First-principles data

compound, space group, system, measured, theory, remark, surface energy σ [J m-2]
YNbO₄, P2/c, "(001) slab, 7.9 Å thick film", -, MACE-MPA-0+D3(BJ) (machine-learned potential), "doubtful: the cells may differ in a second way, such as a distortion that only some of them made, so their differences needn't come from the stated change", 1.12
Mo₂Fe, Fmmm, "(001) slab, 19.3 Å thick film", -, DFT (PBE), -, 2.94
TiNbRu2, P4/mmm, "(110) surface, 8.6 Å film", -, DFT (PBE), doubtful: it includes the strain energy of another functional's geometry, 2.18
Sc₂BC₂, I4/mmm, "(110) slab, 4.7 Å thick film", -, DFT (PBE), -, 1.22
TaAg₃, Pm3̄m, "(111) slab, 4.8 Å thick film", -, SevenNet-l3i5 (machine-learned potential), -, 0.85
bct In, -, "(001) slab, 13.9 Å thick film", "In (I4/mmm): mean surface energy = 0.674 J/m² (high temperature, near melting point)", DFT (PBE), -, 0.36
monoclinic GaAlO₃, -, "(100) slab, 17.3 Å thick film", -, DFT-LDA, -, 0.93
Mo2GeSi3, Amm2, "(010) surface, 4.6 Å film", -, r2SCAN meta-GGA, doubtful: it includes the strain energy of another functional's geometry, 2.06
RbLiO, P6₃/mmc, "(112̄0) slab, 5.1 Å thick film", -, MACE-MPA-0 (machine-learned potential), -, 0.35
InAlPBi, R3m, "(11-20) surface, 8.6 Å film", -, SevenNet-0 (machine-learned potential), -, 0.38
anti-CdCl2-type Cs₂O, R3̄m, "(112̄0) slab, 8.3 Å thick film", -, r²SCAN+D4, doubtful: it includes the strain energy of another functional's geometry, 0.24
NbAs₂, C2/m, "(110) slab, 9.3 Å thick film", -, DFT (PBE), doubtful: it includes the strain energy of another functional's geometry, 1.24
zinc-blende GaN, -, "(110) slab, 11.2 Å thick film", -, r2SCAN meta-GGA, doubtful: it includes the strain energy of another functional's geometry, 1.98
B2 RhIn, -, "(110) slab, 9.0 Å thick film", -, MACE-MPA-0 (machine-learned potential), -, 1.08
ScIrSi₃, I4mm, "(100) slab, 4.1 Å thick film", -, DFT (PBEsol), -, 1.43
Sn₃SeTe₂, P3̄m1, "(101̄0) slab, 7.6 Å thick film", -, PET-OMAD-S (machine-learned potential), -, 0.39